DFT results

Task: estimate the r2SCAN+rVV10 result for the reaction C2H4(g) → C2H4* (addition to dangling bonds; one C atom bonds to each site) at neighbouring atoms of two dimers in one row (bare Ge and bare Ge) on clean Ge(001)-2x1 (2.56 nm² supercell).
Answer: product C–Ge distance for the shorter of the two bonds formed in the reaction 2.04 Å and newly formed C-Ge bond length in the product (longer of two) 2.04 Å